First-principles data

We ran r2SCAN+rVV10//rev-vdW-DF2 on cyclo[CH2CH2CH2CH2CH2CH2CHCH] adsorbed on Ir(111) (remark: the same calculation in rev-vdW-DF2 missed its lab check) and found that its adsorption energy (negative if bound) is -2.03 eV and its formation energy (against CH4(g) and H2(g)) is 5.70 eV. We ran DFT (PBEsol) on the step edge parallel to [001] between (110) terraces of cubic molybdenum (Mo) (space group No. 229) (unreconstructed, one layer high, from the vicinal (320) surface with terraces 11.1 Å wide) and found that its lowering of the step energy by relaxation (per period) is 224 meV, its number of missing neighbours per period (within 3.25 Å, beyond the terraces') is 2, its step period is 3.13 Å and its step height is 2.21 Å. We ran HSE06 on r2SCAN geometries on an O atom (bonded to 1 In, 1 Ga and 1 Zn; 3.66 Å from the defect) at interstitial H (charge -1; as a hydroxyl; nearest metals Ga at 2.4 Å, Zn at 2.6 Å, In at 2.8 Å, Zn at 3.3 Å and Zn at 3.4 Å) in amorphous InGaZnO4 of low density (4.75 g/cm³) (remark: such values missed their lab check; a learned potential made the glass; metals trap two of the electrons, and in HSE06 such forms are almost never as stable as charge +1; includes a lasting rearrangement of the glass) and found that its quadrupole coupling C_Q of ¹⁷O is 4.94 MHz. When the aqueous cleavage of the Si-O bond of Si(OSi(OH)3)2(OH)-OSi(OH)3 (a cluster model of SiO2) by acid hydrolysis with H3O⁺ (3 further explicit waters, etchant at 1 mol/L, associative path) is calculated with LC-ωPBE-D3(BJ)/SMD//B3LYP-D4 (remark: this method missed its lab check; probably too high, as the hydronium must stay beside the bond), the Gibbs energy of the reactant complex relative to the separated reactants (25 °C) is 30.9 kJ/mol, the Gibbs energy of the first transition state relative to the separated reactants (Si-O forms, 25 °C) is 97.6 kJ/mol, the Gibbs energy of the first intermediate relative to the separated reactants (adduct, 25 °C) is 93.9 kJ/mol, the Gibbs energy of the second intermediate relative to the separated reactants (adduct, 25 °C) is 93.9 kJ/mol, the Gibbs energy of the third transition state relative to the separated reactants (Si-O breaks and H transfer, 25 °C) is 95.9 kJ/mol and the Gibbs energy of the product complex relative to the separated reactants (25 °C) is 51.2 kJ/mol. When the (100) 180° domain wall in tetragonal PbTi0.667Hf0.333O3 (one random arrangement of 180 sites) is calculated with r2SCAN on r2SCAN+rVV10 geometries (remark: not checked against measurements; the walls aren't all flat), the wall energy is 125 mJ/m². When the aqueous oxidation of the Si-H bond of Si(OH)-H on an edge of a ten-atom cage cut from silicon and capped with H, as on a (100) face (a cluster model of silicon) by HO2⁻ (3 further explicit waters, etchant at 1 mol/L, multistep oxidation) is calculated with B3LYP-D4/C-PCM (remark: this method missed its lab check), the Gibbs energy rise at 25 °C (between the two points that set ωB97M-V's barrier) is 60.7 kJ/mol. When one adsorbed Ir atom on the bare (100) surface of MgO (unreacted with the surface) is calculated with r2SCAN+rVV10 (remark: this method missed its lab check), the binding energy against the free atom (positive if bound) is 2.08 eV. We ran scalar-relativistic Hartree-Fock on an isolated neutral Ne–Rb atom pair (lowest electronic state found, relative to the separate atoms) (remark: not checked against measurements) and found that its interaction energy (0.2 Å apart) is 7147.8 eV, its interaction energy (0.25 Å apart) is 4517.8 eV, its interaction energy (0.3 Å apart) is 2968.7 eV, its interaction energy (0.35 Å apart) is 2023.1 eV, its interaction energy (0.4 Å apart) is 1429.0 eV and its interaction energy (0.45 Å apart) is 1044.5 eV. When a surface Ru atom (bonded to H, O and 9 Ru; 1.1 Å below the adsorbate-free surface's top heavy atom) beside the adsorbed product of the step H2O → OH* + H* (H2O dissociates at a bond to H) on Ru(0001), with a quarter layer of O in hcp hollows (2×2) (coverage 0.99 per nm²) is calculated with r2SCAN+rVV10 (remark: the product may have lower forms), the bond length Ru-H is 1.91 Å, the bond length Ru-O is 2.01 Å, the shortest bond length Ru-Ru is 2.55 Å and the longest bond length Ru-Ru is 2.84 Å. When N_O in amorphous Ga-Zn oxide (Ga:Zn = 2:1) (at an O site originally bonded to Ga at 1.86 Å, Ga at 1.92 Å, Ga at 2.02 Å) is calculated with DD-PBE0 (remark: a learned potential made the glass; not checked against measurements, and a related check on crystals missed; a single hole may be bound too weakly; one site in one model; includes a lasting rearrangement of the glass), the transition level below conduction band (+1/0) is 2.19 eV and the transition level above valence band (+1/0) is 1.89 eV. We ran r2SCAN on r2SCAN+rVV10 geometries on an O atom (in C4H11O2Si; bonded to H and Si; accepting an H bond from O, donating an H bond to O) of the adsorbed product of the step O-Si(nPr)(OMe)2* + H2O → O-Si(nPr)(OH)(OMe)* + MeOH (earlier: Si(nPr)(OMe)3 binds at O-H and loses OMe as MeOH) on α-cristobalite SiO2(101) with 4.9 single silanols per nm² (coverage 0.61 per nm²) (remark: the product may have lower forms) and found that its Bader charge of O (ground state) is -1.48 e, its Bader charge of O (with the core hole, counting its charge) is -0.90 e and its adsorbate's gain of Bader electrons with the core hole (which overstates the charge transfer) is 0.13. We ran r2SCAN+rVV10 on silver (100) surface, bare before adsorption, with 3.0 × 10¹⁴ Cl atoms/cm² adsorbed (1.33 nm² cell) and found that its mean Bader charge before the modification (surface Ag bonded to 1 Cl of the added atoms) is -0.02 e, its mean Bader charge after the modification (surface Ag bonded to 1 Cl of the added atoms) is 0.13 e, its mean length of the intact back bonds to Ag before the modification (surface Ag bonded to 1 Cl of the added atoms) is 2.870 Å and its mean length of the intact back bonds to Ag after the modification (surface Ag bonded to 1 Cl of the added atoms) is 2.880 Å.